{"compound": "CrWF6", "space_group": "R-3", "method": "r²SCAN+U", "Cr–F nearest-neighbor distance [angstrom]": 1.91, "W–F nearest-neighbor distance [angstrom]": 2.07}
{"compound": "rhombohedral SrBiMnFeO6", "space_group": "R3", "method": "r²SCAN+U", "Mn–O nearest-neighbor distance [angstrom]": 1.89, "Fe–O nearest-neighbor distance [angstrom]": 1.99, "Bi–O nearest-neighbor distance [angstrom]": 2.34, "Sr–O nearest-neighbor distance [angstrom]": 2.52}
{"compound": "tetragonal YbBi2O4Br", "space_group": "P4/mmm", "method": "r2SCAN meta-GGA", "Bi–O nearest-neighbor distance [angstrom]": 2.23, "Yb–O nearest-neighbor distance [angstrom]": 2.35, "Bi–Br nearest-neighbor distance [angstrom]": 3.47}
{"compound": "monoclinic nickel(II) thiocyanate", "space_group": "C2/m", "method": "r²SCAN+rVV10", "C–N nearest-neighbor distance [angstrom]": 1.16, "C–S nearest-neighbor distance [angstrom]": 1.64, "Ni–N nearest-neighbor distance [angstrom]": 1.95}
{"compound": "orthorhombic lithium ozonide", "space_group": "Imm2", "method": "r2SCAN meta-GGA", "distance between nearest oxygen atoms [angstrom]": 1.34, "Li–O nearest-neighbor distance [angstrom]": 2.14}
{"compound": "orthorhombic GeAsS", "space_group": "Pnna", "method": "r²SCAN+rVV10", "Ge–S nearest-neighbor distance [angstrom]": 2.22, "Ge–As nearest-neighbor distance [angstrom]": 2.44}
{"compound": "Co2MnS4", "space_group": "Fd-3m", "method": "r2SCAN meta-GGA", "Co–S nearest-neighbor distance [angstrom]": 2.27, "Mn–S nearest-neighbor distance [angstrom]": 2.34}
{"compound": "CrTiNbO6", "space_group": "P42nm", "method": "r²SCAN+U", "Ti–O nearest-neighbor distance [angstrom]": 1.94, "Nb–O nearest-neighbor distance [angstrom]": 1.97, "Cr–O nearest-neighbor distance [angstrom]": 1.98}
{"compound": "half-Heusler YNiBi", "method": "r2SCAN meta-GGA", "Ni–Bi nearest-neighbor distance [angstrom]": 2.79, "Y–Ni nearest-neighbor distance [angstrom]": 2.79}
{"compound": "trigonal BaCaFe4O8", "space_group": "P-31m", "method": "r²SCAN+U", "Fe–O nearest-neighbor distance [angstrom]": 1.85, "Ca–O nearest-neighbor distance [angstrom]": 2.35, "Ba–O nearest-neighbor distance [angstrom]": 2.95}
{"compound": "cubic thallium dodecahydro-closo-dodecaborate", "space_group": "Fm-3", "method": "r2SCAN meta-GGA", "B–H nearest-neighbor distance [angstrom]": 1.20, "Tl–H nearest-neighbor distance [angstrom]": 2.93}
{"compound": "A15 Mo3Ge", "space_group": "Pm-3n", "method": "r2SCAN meta-GGA", "distance between nearest molybdenum atoms [angstrom]": 2.47, "Mo–Ge nearest-neighbor distance [angstrom]": 2.76}
{"compound": "cubic AgGaCr4S8", "space_group": "F-43m", "method": "r2SCAN meta-GGA", "Ga–S nearest-neighbor distance [angstrom]": 2.32, "Cr–S nearest-neighbor distance [angstrom]": 2.35, "Ag–S nearest-neighbor distance [angstrom]": 2.43}
{"compound": "tetragonal BaCdSbF", "space_group": "P4/nmm", "method": "r²SCAN+rVV10", "Ba–F nearest-neighbor distance [angstrom]": 2.67, "Cd–Sb nearest-neighbor distance [angstrom]": 2.93}
{"compound": "cubic Y3Pd20P6", "space_group": "Fm-3m", "method": "r2SCAN meta-GGA", "Pd–P nearest-neighbor distance [angstrom]": 2.37, "Y–Pd nearest-neighbor distance [angstrom]": 2.84}
{"compound": "monoclinic magnesium tungsten oxide", "space_group": "P2/c", "method": "r2SCAN meta-GGA", "W–O nearest-neighbor distance [angstrom]": 1.80, "Mg–O nearest-neighbor distance [angstrom]": 2.05}
{"compound": "tetragonal Ba3Lu2O7", "space_group": "I4/mmm", "method": "r2SCAN meta-GGA", "Lu–O nearest-neighbor distance [angstrom]": 2.14, "Ba–O nearest-neighbor distance [angstrom]": 2.59}
{"compound": "LaIrSi-type BaPtAs", "method": "r²SCAN+rVV10", "Pt–As nearest-neighbor distance [angstrom]": 2.44, "Ba–As nearest-neighbor distance [angstrom]": 3.31}
{"compound": "tetragonal V8Au", "space_group": "I4/mmm", "method": "r2SCAN meta-GGA", "distance between nearest vanadium atoms [angstrom]": 2.45, "V–Au nearest-neighbor distance [angstrom]": 2.69}
{"compound": "tetragonal TlSr2YCu2O7", "space_group": "P4/mmm", "method": "r2SCAN meta-GGA", "Cu–O nearest-neighbor distance [angstrom]": 1.90, "Tl–O nearest-neighbor distance [angstrom]": 2.08, "Y–O nearest-neighbor distance [angstrom]": 2.39, "Sr–O nearest-neighbor distance [angstrom]": 2.49}
{"compound": "triclinic NaTiSi2O6", "method": "r²SCAN+U", "Si–O nearest-neighbor distance [angstrom]": 1.59, "Ti–O nearest-neighbor distance [angstrom]": 1.94, "Na–O nearest-neighbor distance [angstrom]": 2.36}
{"compound": "triclinic Fe3(SO4)2(OH)5·2H2O", "space_group": "P1", "method": "r²SCAN+U+rVV10", "H–O nearest-neighbor distance [angstrom]": 0.97, "S–O nearest-neighbor distance [angstrom]": 1.46, "Fe–O nearest-neighbor distance [angstrom]": 1.94}
{"compound": "PdSe2", "space_group": "P21/c", "method": "r²SCAN+rVV10", "distance between nearest selenium atoms [angstrom]": 2.40, "Pd–Se nearest-neighbor distance [angstrom]": 2.45}
{"compound": "monoclinic Ta2Te3", "space_group": "C2/m", "method": "r²SCAN+rVV10", "Ta–Te nearest-neighbor distance [angstrom]": 2.78}